Relaxed structures from a DFT study of B on Al's site in Ga3AlP4 (P-43m)

They can include metastable forms and reference structures, such as a clean host or a free molecule. Learned potentials proposed many of the starting structures, and made any amorphous part.

A periodic cell (Al5BGa18P24), relaxed in r2SCAN with forces of up to 0.18 eV/Å left:
48
Lattice="-5.4595 -5.4595 5.4595 -5.4595 5.4595 5.4595 -5.4595 0 -10.9189" pbc="T T T"
Ga -8.127 0.024 -8.236
P -6.859 1.409 -6.798
Ga -8.255 -2.791 -5.482
Ga -8.258 2.806 -5.453
Al -5.489 0.005 -5.434
P -9.731 -4.259 -4.274
P -6.871 -1.409 -4.106
P -4.07 1.342 -4.054
P -9.554 1.368 -4.095
Ga -10.938 -2.794 -2.794
Ga -10.912 2.809 -2.802
Ga -8.19 -0.01 -2.726
Ga -2.669 -0.003 -2.66
Ga -5.455 2.725 -2.726
P -9.56 -1.419 -1.407
P -4.106 -1.354 -1.355
P -12.275 1.412 -1.422
P -9.568 4.117 -1.363
P -6.824 1.353 -1.349
Al -10.92 0.001 -0.058
Ga -8.19 -2.753 -0.002
Ga -8.19 2.743 -0.001
Al -5.46 -0.001 0.056
P -1.193 -1.171 1.189
P -9.556 1.354 1.348
P -12.275 -1.353 1.352
P -6.82 -1.421 1.407
P -4.105 1.412 1.419
P -6.812 4.117 1.361
Ga -13.712 -0.003 2.657
Ga -8.191 -0.011 2.724
Ga -10.926 2.725 2.723
Ga -5.442 -2.796 2.793
Ga -5.468 2.809 2.799
P -9.511 -1.409 4.105
P -4.066 -1.35 4.061
P -12.311 1.343 4.05
P -6.826 1.368 4.091
P -6.652 -4.259 4.273
Al -10.892 0.006 5.433
Ga -8.122 2.806 5.449
B -5.462 -5.448 5.46
Ga -8.126 -2.791 5.48
Al -5.46 -0.001 5.458
P -9.52 1.409 6.796
P -6.855 -1.351 6.855
Ga -8.252 0.022 8.233
P -9.726 -1.173 9.726

A periodic cell (Al5BGa18P24, charge +2), relaxed in r2SCAN:
48
Lattice="-5.4595 -5.4595 5.4595 -5.4595 5.4595 5.4595 -5.4595 0 -10.9189" pbc="T T T"
P -6.907 1.375 -6.773
Ga -8.184 -2.775 -5.574
Al -10.896 0.001 -5.451
Al -5.481 -0.014 -5.429
Ga -8.208 2.798 -5.332
P -9.466 -4.655 -4.671
P -6.879 -1.423 -4.117
P -4.074 1.315 -4.059
P -9.558 1.371 -4.089
Ga -8.175 0.002 -2.753
Ga -10.882 2.844 -2.834
Ga -2.714 -0.024 -2.661
Ga -13.679 0.153 -2.694
Ga -5.404 2.678 -2.696
Ga -11.196 -2.471 -2.453
P -12.183 1.446 -1.455
P -9.504 -1.372 -1.353
P -4.127 -1.384 -1.381
P -6.827 1.347 -1.358
P -9.569 4.127 -1.382
P -14.946 -0.775 -0.792
Ga -8.188 -2.798 0.018
Al -5.496 -0.059 0.003
Al -10.892 0.04 -0.017
B -0.25 0.018 0
Ga -8.217 2.727 -0.037
P -1.282 -1.191 1.209
P -6.839 4.129 1.344
P -12.17 -1.392 1.39
P -6.84 -1.431 1.399
P -4.091 1.337 1.354
P -9.537 1.371 1.369
Ga -5.743 2.468 2.48
Ga -13.629 -0.091 2.679
Ga -8.215 -0.044 2.719
Ga -2.724 -0.007 2.705
Ga -10.939 2.713 2.709
Ga -5.479 -2.79 2.791
P -12.313 1.342 4.041
P -9.527 -1.409 4.118
P -4.1 -1.371 4.073
P -6.863 1.341 4.138
P -6.739 -4.237 4.245
Al -10.9 0.002 5.421
Ga -8.162 -2.776 5.466
Ga -8.185 2.803 5.454
P -6.896 -1.324 6.845
P -9.565 1.414 6.802

A periodic cell (Al11BGa36P48), relaxed in r2SCAN with forces of up to 0.10 eV/Å left:
96
Lattice="5.4595 10.9189 5.4595 5.4595 5.4595 -10.9189 -5.4595 10.9189 -5.4595" pbc="T T T"
Ga 0.016 13.72 -13.705
P 1.365 15.036 -12.283
B 5.462 5.469 -10.913
Ga 2.793 8.143 -10.904
Al 0 10.928 -10.916
Ga 2.731 13.664 -10.92
Al -0.002 16.39 -10.915
Ga 2.731 19.118 -10.929
P 4.093 9.576 -9.555
P 1.36 12.305 -9.553
P -1.367 15.025 -9.553
P 4.089 15.036 -9.55
P 1.365 17.759 -9.561
P 4.098 20.479 -9.554
Ga 5.448 8.145 -8.254
Ga 2.789 5.489 -8.25
Ga -0.016 8.206 -8.184
Ga 2.729 10.94 -8.184
Ga -0.001 13.67 -8.177
Ga 5.464 13.667 -8.193
Ga 2.725 16.399 -8.179
Ga 5.47 19.117 -8.182
Ga 2.738 21.858 -8.195
Ga -2.79 10.949 -8.129
P 6.819 9.529 -6.87
P 4.117 23.244 -6.861
P 4.102 6.838 -6.827
P 1.365 9.566 -6.827
P -1.367 12.298 -6.817
P 4.106 12.303 -6.823
P 1.361 15.042 -6.802
P 6.824 15.034 -6.821
P 4.095 17.76 -6.813
P 1.37 20.492 -6.826
P 6.859 20.453 -6.806
Ga 2.734 2.747 -5.476
Al 0.001 5.469 -5.46
Ga 2.742 8.21 -5.461
Al 0.003 10.932 -5.462
Al 5.493 10.933 -5.482
Ga -2.795 13.604 -5.471
Ga 2.731 13.661 -5.453
Ga 8.257 13.724 -5.474
Al 5.461 16.393 -5.452
Ga -2.787 8.26 -5.445
Al -0.022 16.392 -5.426
Ga 2.719 19.118 -5.446
P -4.264 12.131 -4.264
P 9.726 15.196 -4.261
P 1.365 6.846 -4.1
P -1.363 9.575 -4.097
P 4.117 9.583 -4.1
P 1.36 12.297 -4.094
P 6.87 12.331 -4.12
P -1.411 14.988 -4.101
P 4.094 15.034 -4.091
P 6.819 17.764 -4.093
P 4.049 20.506 -4.063
P 1.34 17.789 -4.05
Ga -2.784 10.926 -2.785
Ga 0.014 2.684 -2.666
Ga -2.726 5.467 -2.726
Ga 2.734 5.481 -2.731
Ga -0.002 8.204 -2.728
Ga 5.465 8.202 -2.728
Ga 2.742 10.939 -2.733
Ga -0.011 13.657 -2.729
Ga 5.473 13.659 -2.741
Ga 2.724 16.398 -2.722
Ga -0.014 19.183 -2.663
P 1.366 4.117 -1.366
P -1.362 6.837 -1.362
P 4.097 6.843 -1.354
P 1.369 9.577 -1.371
P -1.391 12.283 -1.391
P 4.108 12.301 -1.363
P 1.363 15.02 -1.364
P 6.855 15.047 -1.411
P -1.361 17.749 -1.361
P 4.059 17.785 -1.345
P 1.198 20.654 -1.195
Al 0.001 5.472 0.001
Ga 2.726 8.208 0.004
Al 0.003 10.933 0.003
Al 5.468 10.933 0.002
Ga 2.736 13.659 0.009
Al 0.002 16.384 0.003
P 1.363 6.838 1.362
P 4.097 9.575 1.365
P 1.397 12.287 1.395
P 6.827 12.305 1.359
P 4.112 14.993 1.398
P 1.363 17.753 1.363
Ga 2.727 5.468 2.727
Ga 2.789 10.924 2.79
P 4.268 12.129 4.267

A periodic cell (Al5BGa18P24), relaxed in HSE06:
48
Lattice="-5.4595 -5.4595 5.4595 -5.4595 5.4595 5.4595 -5.4595 0 -10.9189" pbc="T T T"
Ga -8.132 0.021 -8.234
P -6.854 1.403 -6.804
Ga -8.251 -2.788 -5.481
Ga -8.252 2.799 -5.456
Al -5.485 0.004 -5.439
P -9.728 -4.257 -4.27
P -6.864 -1.404 -4.107
P -4.074 1.345 -4.058
P -9.555 1.372 -4.095
Ga -10.937 -2.789 -2.79
Ga -10.916 2.803 -2.797
Ga -8.192 -0.011 -2.729
Ga -2.673 -0.003 -2.665
Ga -5.455 2.727 -2.726
P -9.561 -1.411 -1.4
P -4.104 -1.353 -1.353
P -12.278 1.405 -1.414
P -6.827 1.355 -1.353
P -9.569 4.114 -1.365
Ga -8.191 -2.752 -0.002
Al -10.92 0.002 -0.048
Al -5.462 0.002 0.047
Ga -8.19 2.742 -0.001
P -1.195 -1.175 1.191
P -12.278 -1.355 1.351
P -6.819 -1.413 1.399
P -9.554 1.355 1.35
P -4.102 1.405 1.41
P -6.811 4.114 1.364
Ga -13.708 -0.004 2.663
Ga -8.188 -0.01 2.726
Ga -10.924 2.726 2.723
Ga -5.444 -2.789 2.787
Ga -5.464 2.802 2.794
P -9.517 -1.402 4.105
P -4.071 -1.352 4.067
P -12.306 1.345 4.055
P -6.823 1.371 4.093
P -6.653 -4.257 4.269
Al -10.896 0.005 5.437
B -5.463 -5.447 5.461
Ga -8.13 -2.786 5.477
Al -5.46 0.004 5.459
Ga -8.128 2.8 5.451
P -6.85 -1.353 6.85
P -9.525 1.403 6.801
Ga -8.248 0.019 8.231
P -9.726 -1.176 9.725

A periodic cell (Al5BGa18P24, charge +2), relaxed in HSE06 with forces of up to 0.11 eV/Å left:
48
Lattice="-5.4595 -5.4595 5.4595 -5.4595 5.4595 5.4595 -5.4595 0 -10.9189" pbc="T T T"
P -6.903 1.371 -6.775
Ga -8.195 -2.771 -5.583
Al -10.893 -0.002 -5.448
Al -5.484 -0.01 -5.417
Ga -8.206 2.791 -5.335
P -9.455 -4.66 -4.671
P -6.885 -1.431 -4.123
P -4.071 1.316 -4.056
P -9.56 1.37 -4.088
Ga -8.172 -0.001 -2.758
Ga -10.877 2.848 -2.828
Ga -2.715 -0.022 -2.653
Ga -13.679 0.156 -2.693
Ga -5.412 2.675 -2.696
Ga -11.208 -2.453 -2.444
P -12.185 1.45 -1.454
P -4.136 -1.384 -1.38
P -6.831 1.342 -1.352
P -9.572 4.133 -1.369
P -9.498 -1.37 -1.349
P -14.933 -0.774 -0.787
Ga -8.181 -2.795 0.024
Al -5.5 -0.062 0.007
Al -10.893 0.041 -0.021
B -0.239 0.017 0.002
Ga -8.216 2.731 -0.035
P -1.272 -1.191 1.211
P -6.839 4.144 1.339
P -12.17 -1.392 1.382
P -6.833 -1.432 1.409
P -4.099 1.337 1.354
P -9.542 1.369 1.363
Ga -5.761 2.465 2.474
Ga -13.628 -0.099 2.682
Ga -8.216 -0.043 2.717
Ga -2.721 -0.007 2.697
Ga -10.943 2.711 2.707
Ga -5.47 -2.802 2.788
P -12.319 1.34 4.041
P -9.524 -1.413 4.113
P -4.105 -1.364 4.063
P -6.865 1.335 4.147
P -6.731 -4.24 4.249
Al -10.897 0.003 5.411
Ga -8.163 -2.782 5.465
Ga -8.182 2.813 5.453
P -6.903 -1.319 6.839
P -9.558 1.409 6.789

A periodic cell (Al5BGa18P24), relaxed in DD-RSH-CAM with forces of up to 0.14 eV/Å left:
48
Lattice="-5.4595 -5.4595 5.4595 -5.4595 5.4595 5.4595 -5.4595 0 -10.9189" pbc="T T T"
Ga -8.127 0.023 -8.237
P -6.854 1.404 -6.793
Ga -8.255 -2.792 -5.483
Ga -8.258 2.805 -5.453
Al -5.489 0.006 -5.434
P -9.736 -4.265 -4.279
P -6.865 -1.404 -4.113
P -4.075 1.337 -4.059
P -9.56 1.363 -4.1
Ga -10.938 -2.794 -2.794
Ga -10.911 2.81 -2.802
Ga -8.19 -0.011 -2.727
Ga -2.669 -0.004 -2.66
Ga -5.454 2.726 -2.726
P -9.567 -1.413 -1.401
P -12.269 1.407 -1.417
P -9.574 4.123 -1.356
P -4.112 -1.348 -1.348
P -6.818 1.348 -1.344
Al -10.92 0.002 -0.057
Ga -8.19 -2.754 -0.002
Ga -8.19 2.742 -0.002
Al -5.46 0 0.057
P -1.187 -1.165 1.183
P -12.269 -1.348 1.346
P -9.561 1.349 1.342
P -6.814 -1.416 1.401
P -4.11 1.407 1.414
P -6.806 4.122 1.355
Ga -13.712 -0.004 2.657
Ga -8.191 -0.012 2.724
Ga -10.926 2.726 2.723
Ga -5.442 -2.796 2.793
Ga -5.468 2.809 2.799
P -9.517 -1.403 4.111
P -4.072 -1.344 4.068
P -12.305 1.337 4.055
P -6.82 1.363 4.096
P -6.646 -4.265 4.277
Al -10.893 0.007 5.433
Ga -8.122 2.805 5.449
B -5.463 -5.447 5.461
Ga -8.126 -2.792 5.479
Al -5.461 0 5.458
P -6.849 -1.345 6.849
P -9.525 1.403 6.791
Ga -8.252 0.021 8.233
P -9.732 -1.167 9.733

A periodic cell (Al5BGa18P24, charge +2), relaxed in DD-RSH-CAM:
48
Lattice="-5.4595 -5.4595 5.4595 -5.4595 5.4595 5.4595 -5.4595 0 -10.9189" pbc="T T T"
P -6.895 1.364 -6.777
Ga -8.2 -2.774 -5.58
Al -10.891 -0.003 -5.447
Al -5.484 -0.01 -5.415
Ga -8.209 2.79 -5.345
P -9.47 -4.663 -4.673
P -6.884 -1.43 -4.126
P -4.075 1.314 -4.057
P -9.563 1.368 -4.091
Ga -8.171 0.001 -2.759
Ga -10.879 2.849 -2.828
Ga -2.715 -0.022 -2.651
Ga -5.416 2.678 -2.698
Ga -11.192 -2.465 -2.454
P -12.185 1.444 -1.452
P -4.141 -1.381 -1.377
P -9.576 4.138 -1.364
P -9.495 -1.368 -1.348
P -6.829 1.341 -1.347
P -14.949 -0.774 -0.786
Ga -8.18 -2.797 0.025
Al -5.499 -0.06 0.01
Al -10.89 0.04 -0.025
B -0.249 0.017 0.002
Ga -8.212 2.737 -0.031
P -1.272 -1.188 1.209
P -6.83 4.152 1.342
P -12.171 -1.386 1.374
P -6.831 -1.429 1.408
P -4.098 1.334 1.353
P -9.542 1.367 1.359
Ga -5.748 2.475 2.485
Ga -13.634 -0.094 2.68
Ga -8.212 -0.039 2.72
Ga -2.721 -0.009 2.699
Ga -10.943 2.711 2.705
Ga -5.471 -2.804 2.788
P -12.316 1.337 4.043
P -9.526 -1.41 4.114
P -4.109 -1.363 4.066
P -6.858 1.337 4.155
P -6.731 -4.242 4.251
Al -10.895 0.004 5.408
Ga -8.163 -2.782 5.463
Ga -8.183 2.815 5.454
P -6.896 -1.321 6.835
P -9.56 1.405 6.786
Ga -8.223 0.147 8.225
